hybrid DFT (HSE06) gives Na substituting for Zr (NaZr) (17-fold site) in Zr5CSb3 in P63/mcm (substitution level 1/20) an energy of substitution of 2.01 eV. r²SCAN+SOC predicts that Zn substituting for Al (ZnAl) (6-fold site) in Sr2CaAg2Al7 in C2/m (substitution level 1/21) (remark: doubtful: it includes the strain energy of another functional's geometry) has an energy of substitution of 0.19 eV. DFT (PBEsol) gives Si substituting for As (SiAs) (4-fold site) in YCuAs2 in C2/m (substitution level 1/16) (remark: doubtful: the cells may differ in a second way, such as a distortion that only some of them made, so their differences needn't come from the stated change) an energy of substitution of 0.99 eV. MACE-MPA-0 (machine-learned potential) gives Ca substituting for Cu in PtCu3 in Pm-3m (1 in 24) an energy of substitution of -0.17 eV. optB88-vdW predicts that Cl substituting for S (ClS) (next to 3 Nb) in NbPtS4 in P-3m1 (substitution level 1/16) (remark: doubtful: it includes the strain energy of another functional's geometry) has an energy of substitution of -0.69 eV. DFT (r2SCAN) gives Sn substituting for In (SnIn) in LaCuIn in P31m (substitution level 1/9) an energy of substitution of -0.24 eV. hybrid DFT (HSE06) predicts that Te substituting for Se (TeSe) (site 2 of 3) in SnPSe3 in P21/c (substitution level 1/24) has an energy of substitution of 0.41 eV. DFT (PBEsol) gives Rh on a lattice site (RhFe) in hcp iron in P63/mmc (substitution level 1/36) (remark: doubtful) an energy of substitution of 0.30 eV. hybrid DFT (HSE06) gives Ge substituting for P (GeP) (site 3 of 3) in In5GaP3As3 in Pmm2 (substitution level 1/6) (remark: doubtful) an energy of substitution of 1.66 eV. hybrid DFT (HSE06) predicts that Ag substituting for Au in HfAuN in R-3m (1 in 8) has an energy of substitution of 0.55 eV. r²SCAN+SOC gives Pd substituting for Pt (PdPt) in Ru2PtCuAl2 in P4/mmm (substitution level 1/4) an energy of substitution of 0.16 eV. PET-OMat-S (machine-learned potential) gives Rh substituting for Ir in A15 Ti3Ir in Pm-3n (1 in 8) an energy of substitution of 0.57 eV. hybrid DFT (HSE06) predicts that Al substituting for Co (AlCo) in HfCo4Ag in F-43m (substitution level 1/16) has an energy of substitution of -0.81 eV. PBEsol+D3(BJ) gives Te substituting for Sb in Al3PAsSb in P3m1 (under +2.4% of biaxial strain in the (0001) plane (on the ordered crystal's own axes), 1 in 4) (remark: doubtful: it includes the strain energy of another functional's geometry) an energy of substitution of -0.07 eV. DFT (r2SCAN) gives Mn substituting for Co (site 1 of 2) in MgCo in Fd-3m (1 in 12) (remark: doubtful) an energy of substitution of -0.10 eV. SOGGA predicts that Ge substituting for Sn (GeSn) in AgCu4Sn in F-43m (substitution level 1/4) has an energy of substitution of 0.71 eV. rVV10 predicts that Sb substituting for W (SbW) in ordered W0.5Mo0.5SeTe in P-3m1 (substitution level 1/6) has an energy of substitution of 2.70 eV. PET-OMat-S (machine-learned potential) predicts that Bi substituting for Ag (BiAg) in tetragonal silver indium selenide (substitution level 1/8) has an energy of substitution of 1.32 eV. DFT (r2SCAN) predicts that Zn substituting for Al (ZnAl) (13-fold site) in beta-Mn3Al9Si (substitution level 1/18) has an energy of substitution of 0.32 eV. optB86b-vdW gives Si substituting for Al (SiAl) (next to 6 Al, 4 Cu and 4 Rh) in RhCu2Al3 in P4/mmm (substitution level 1/12) (remark: doubtful: it includes the strain energy of another functional's geometry) an energy of substitution of 0.98 eV. optB88-vdW predicts that W substituting for In in L12 Pt3In in Pm-3m (1 in 8) (remark: doubtful: it includes the strain energy of another functional's geometry) has an energy of substitution of -0.55 eV. HSE06+D3(BJ) gives Ir substituting for S (IrS) (site 2 of 3) in titanium trisulfide (TiS3) in P21/m (substitution level 1/24) (remark: doubtful: it includes the strain energy of another functional's geometry) an energy of substitution of 2.97 eV. DFT (PBEsol) predicts that Nb substituting for W (NbW) in WPt3 in P63/mmc (substitution level 1/6) has an energy of substitution of -1.80 eV. hybrid DFT (HSE06) predicts that Mg substituting for In (MgIn) (site 2 of 2) in In3Ga2AlAs6 in P2 (substitution level 1/6) has an energy of substitution of 0.45 eV. hybrid DFT (HSE06) gives Hf substituting for Ti in TiNb5 in C2/m (1 in 4) an energy of substitution of 0.18 eV. r²SCAN+D3(BJ) gives Au substituting for Se (AuSe) (site 2 of 2) in selenium dioxide (SeO2) in Pmc21 (substitution level 1/8) an energy of substitution of 3.82 eV. SCAN+rVV10 gives Mg substituting for Al (MgAl) (next to 4 As) in ordered In0.6Al0.4As0.8Sb0.2 in C2 (substitution level 1/6) (remark: doubtful: it includes the strain energy of another functional's geometry) an energy of substitution of 0.29 eV. DFT (PBEsol) gives Ga substituting for Hg (GaHg) (site 1 of 2) in AgHg2BSe4 in I-4 (substitution level 1/8) (remark: doubtful) an energy of substitution of -0.42 eV. MACE-MPA-0 (machine-learned potential) gives Hf substituting for vanadium (Hf_V) in Nb2VMo in F-43m (substitution level 1/8) an energy of substitution of 0.29 eV. SG4 gives Bi substituting for Sc (BiSc) in ScHCl in R-3m (substitution level 1/8) (remark: doubtful: it includes the strain energy of another functional's geometry) an energy of substitution of 4.20 eV. PBEsol+D3 predicts that In substituting for Ga (site 2 of 2) in Ga3AlP4 in I-42m (1 in 15) (remark: doubtful: it includes the strain energy of another functional's geometry) has an energy of substitution of 0.51 eV. SevenNet-l3i5+D3(BJ) (machine-learned potential) predicts that Si substituting for Sn in stannite Cu2CdSnS4 in I-42m (1 in 4) has an energy of substitution of -0.72 eV.